low-density amorphous InGaZnO₄ (5.53 g/cm³), O atom (neighbours Ga at 1.88 Å (which has 4 O), Zn at 2.00 Å (4 O), In at 2.15 Å (6 O); 3.93 Å from the defect) at an O vacancy holding two H (charge 0; as two H on metals; the missing O was bonded to 1 Ga and 2 Zn; nearest metals Zn at 1.7 Å, Ga at 2.2 Å, Zn at 2.6 Å, Zn at 3.3 Å and Ga at 3.7 Å) by r2SCAN meta-GGA (remark: not checked against measurements; a learned potential made the glass; includes a lasting rearrangement of the glass; with the core hole its sign may differ) -> O 1s BE shift (initial state only) vs. mean O BE of the defect-free film -0.31 eV, initial-state chemical shift of the O 1s XPS binding energy from the same atom's defect-free value -0.70 eV